wurtzite zinc(II) oxide (P6<sub>3</sub>mc), Pb atom occupying a Zn lattice site (Pb<sub>Zn</sub>), N↑ − N↓ equivalent to 1 μB at q = +1 and 0 μB at q = 0 by HSE06 + one-dimensional multiphonon theory (remark: other routes probably dominate; depends on where the coupling is taken; such values missed their lab check badly, and real capture can be far faster) -> hole capture cross-section σ<sub>p</sub> at 300 K via direct multiphonon emission, defect charge q = 0 before capture 1.8e-19 cm², hole capture cross-section σ<sub>p</sub> at 150 K via direct multiphonon emission, defect charge q = 0 before capture 8.7e-20 cm², hole capture cross-section σ<sub>p</sub> at 450 K via direct multiphonon emission, defect charge q = 0 before capture 3.7e-19 cm², direct multiphonon hole capture coefficient at 300 K for the defect in charge state 0 1.6e-12 cm³/s, activation energy of the hole capture cross section near 300 K for charge state 0 0.04 eV